Calculated properties

crystal  symmetry  method  average distance from Cr to its 3 nearest neighbors [Å]  average distance from Hf to its 3 nearest neighbors [Å]
Hf5Cr3Zn4N4  No. 8  r²SCAN  2.092  2.207